DFT results

PBEsol predicts that LaLuCo2Si2 (Imma) (-2.4% uniaxial strain along [100]) (remark: doubtful: two programs disagree under PBEsol) has an axial stress under uniaxial loading (tensile positive) of -3.913 GPa.
TM predicts that monoclinic Cu2CdSiSSe3 (Cm, #8) (-1.6% uniaxial strain along [100]) has an axial stress under uniaxial loading (tensile positive) of -0.980 GPa.
PBEsol predicts that monoclinic ordered Ba0.25Sr0.5Ca0.25Se (P2/m, #10) (-3% uniaxial strain along [100], other dimensions held) has an axial stress under uniaxial loading (tensile positive) of -2.595 GPa.
mBEEF gives monoclinic LiSn2I5 (C2, #5) (+2% uniaxial strain along [100], other dimensions held) an axial stress under uniaxial loading (tensile positive) of 0.429 GPa.
r2SCAN gives CaSn2 (P-3m1) (+4.5% uniaxial strain along [11-20], other dimensions held) an axial stress under uniaxial loading (tensile positive) of 2.840 GPa.
PBEsol predicts that rhombohedral NaBiHf2O6 (R3, #146) (+3% uniaxial strain along [11-20], other dimensions held) has an axial stress under uniaxial loading (tensile positive) of 6.559 GPa.
HSE06 gives zinc-blende indium monoantimonide (+1% uniaxial strain along [110]) (remark: doubtful: the k-mesh, or the interpolation on it, may be too coarse) an axial stress under uniaxial loading (tensile positive) of 0.917 GPa.
r2SCAN gives rhombohedral Ba2LaTaO6 (R-3, #148) (+0.8% uniaxial strain along [1-100]) (remark: doubtful: the cells may differ in a second way, such as a distortion that only some of them made, so their differences needn't come from the stated change) an axial stress under uniaxial loading (tensile positive) of 0.643 GPa.
r2SCAN+D3(BJ) predicts that cubic Au3Cu (Pm-3m, #221) (-3% uniaxial strain along [111]) has an axial stress under uniaxial loading (tensile positive) of -3.786 GPa.
PBEsol gives orthorhombic Hf2N2S (Immm, #71) (-2.4% uniaxial strain along [010]) an axial stress under uniaxial loading (tensile positive) of -5.718 GPa.
MACE-MPA-0 (machine-learned potential) gives tetragonal Co2PdPt5 (I4/mmm, #139) (+1.2% uniaxial strain along [001]) an axial stress under uniaxial loading (tensile positive) of 2.148 GPa.
SOGGA predicts that hexagonal SrHgSi (P6_3/mmc, #194) (+2.4% uniaxial strain along [0001]) (remark: doubtful: the k-mesh, or the interpolation on it, may be too coarse) has an axial stress under uniaxial loading (tensile positive) of 0.963 GPa.